Simulation summary

Calculations on InCuSb (space group F-43m) with WC yield an enthalpy of formation of 0.02 eV atom⁻¹.
Calculations on BaBi2Sc2Se7 (space group R32) with r2SCAN yield an enthalpy of formation of -1.16 eV atom⁻¹.
Calculations on Mg3HfSe2Br6 (space group P21/c) with PET-OMat-S (machine-learned potential) yield an enthalpy of formation of -1.36 eV atom⁻¹.
With r2SCAN, we obtain for Sc6PtTe2 (space group P-62m) an enthalpy of formation of -0.98 eV atom⁻¹.
Calculations on Sn2Si4C5Ge (space group Pmm2) with r2SCAN yield an enthalpy of formation of 0.32 eV atom⁻¹.
With r2SCAN, we obtain for Mn4Sb2AsP (space group P-3m1) an enthalpy of formation of -0.21 eV atom⁻¹.
Calculations on Co4Rh (space group I4/m) with SevenNet-l3i5 (machine-learned potential) yield an enthalpy of formation of 0.03 eV atom⁻¹.
With r2SCAN+rVV10, we obtain for Ti2AlN (space group P63/mmc) an enthalpy of formation of -1.34 eV atom⁻¹.